Q: What does PBEsol give for MnGa (R-3m)?
A: The formation enthalpy is -0.12 eV/atom.

Task: estimate the PBEsol result for the (100) surface of Cs2TiBr5I (I4mm) (11.5 Å film).
Answer: EA 4.77 eV

Q: What does AM05 give for tetragonal HgZn2SSe2 (I-4m2)?
A: The formation enthalpy is -0.51 eV/atom.

Q: What does r²SCAN give for the (010) surface of Y2RhSn (P21/m) (7.7 Å film)?
A: The average nearest-neighbor distance ⟨dNN⟩ is 2.705 Å, the slab thickness between the outermost nuclei is 5.788 Å and the shortest interatomic distance is 2.646 Å.

Task: estimate the PET-OMAD-S (machine-learned potential) result for the hexagonal ScCuGe (10-10) surface (P-62m) (16.7 Å film).
Answer: γ_surf 1.77 J/m^2

Q: What does PBEsol give for a neutral Se vacancy (next to 1 Sb and 2 Ti) in a sheet of TiSbSe4 (36-atom cell, from the pure elements)?
A: The formation energy is 0.58 eV.

Task: estimate the v2-sregTM result for a (110) slab of Sc2NiGa (about 9 Å thick (on the ordered crystal's own axes), with Pd for the outermost Ni).
Answer: electron work function 3.91 eV

Task: estimate the LDA result for the (10-10) surface of CaCu2Ge (P63/mmc) (3.6 Å film) (remark: doubtful).
Answer: electronic density of states near the Fermi level (within about 0.2 eV) 0.395 states/eV per atom